First-principles data

Compound	System	Method	Remark	Result
clean tungsten (110) surface	reaction Ru(tmm)(CO)3 → C7H5O3Ru* + H* (by C-H scission; Ru(tmm)(CO)3 = tricarbonyl(trimethylenemethane)ruthenium) at a full inhibitor layer of pyridine (bound by pyridine → C5H4N* + ½ H2; 4.7 per nm²), surface cell area 1.48 nm²	rev-vdW-DF2//r2SCAN+rVV10	not checked against measurements; the inhibitors move aside, over an unknown barrier; the top may be a constrained point on the way into the layer	transition-state energy relative to the separated reactants 2.40 eV; shift of the transition-state energy by the inhibitor, inhibited less uninhibited surface, each at its best site 7.40 eV
clean ruthenium (0001) surface	reaction Ru(tmm)(CO)3 → Ru(tmm)(CO)2* + CO* (Ru(tmm)(CO)3 = tricarbonyl(trimethylenemethane)ruthenium) at a full inhibitor layer of 2,2,6,6-tetramethyl-3,5-heptanedione (enol) (bound by Hthd → C11H19O2* + ½ H2; 1.9 per nm²), less one molecule per cell,, surface cell area 1.57 nm²	rev-vdW-DF2//r2SCAN+rVV10	not checked against measurements; the inhibitors move aside, over an unknown barrier	transition-state energy relative to the separated reactants -3.37 eV; shift of the transition-state energy by the inhibitor, inhibited less uninhibited surface, each at its best site -0.03 eV; reaction energy to the adsorbed products, relative to the separated reactants -3.67 eV
amorphous SiO2 with 4.1 OH/nm²	reaction O-H* + RuO4 → O-RuO3(OH)* at a full inhibitor layer of pivalic acid (bound by tBuCOOH + OH* → C5H9O2* + H2O; 2.8 per nm²), surface cell area 1.45 nm²	rev-vdW-DF2//r2SCAN+rVV10	not checked against measurements; one patch of a glass that a learned potential made; the slab has a lower form	transition-state energy relative to the separated reactants 1.03 eV; activation energy from the adsorbed state 1.48 eV; shift of the transition-state energy by the inhibitor, inhibited less uninhibited surface, each at its best site 0.32 eV; reaction energy to the adsorbed products, relative to the separated reactants 0.76 eV
amorphous Al2O3 with 7.2 OH per nm²	reaction [C6H4N3]* + MoO2Cl2 → Cl* + [C6H4N3]MoO2Cl at a full inhibitor layer of benzotriazole (bound by benzotriazole + OH* → C6H4N3* + H2O; 3.6 per nm²), less one molecule per cell,, 1.11 nm² cell	optB88-vdW//r2SCAN+rVV10	not checked against measurements; from a constrained structure, not a true saddle; one patch of a glass that a learned potential made; the slab has a lower form	transition-state energy relative to the separated reactants 0.40 eV; activation energy from the adsorbed state 1.77 eV
amorphous Si3N4 with 4.3×10¹⁴ cm⁻² NH2 and 4.3×10¹⁴ cm⁻² NH	reaction [C2H3O2]* + Mo(cht)(CO)3 → [C2H3O2]Mo(cht)(CO)2* + CO (Mo(cht)(CO)3 = tricarbonyl(cycloheptatriene)molybdenum) at a full inhibitor layer of acetic acid (bound by AcOH + NH2* → C2H3O2* + NH3; 4.3 per nm²), less one molecule per cell,, surface cell area 1.16 nm²	rev-vdW-DF2//r2SCAN+rVV10	not checked against measurements; an unconfirmed saddle; its edge-sharing tetrahedra may be unusually reactive; one patch of a glass that a learned potential made; the slab has a lower form	transition-state energy relative to the separated reactants 0.92 eV; activation energy from the adsorbed state 1.66 eV
clean copper (111) surface	reaction Hf(NMe2)4 → C8H23HfN4* + H* (by C-H scission; Hf(NMe2)4 = tetrakis(dimethylamido)hafnium) at a full inhibitor layer of 1-octanethiol (bound by OctSH → C8H17S* + ½ H2; 6.1 per nm²), less one molecule per cell,, surface cell area 1.48 nm²	optB88-vdW//r2SCAN+rVV10	not checked against measurements; from a constrained structure, not a true saddle	transition-state energy relative to the separated reactants 4.02 eV; activation energy from the adsorbed state 4.85 eV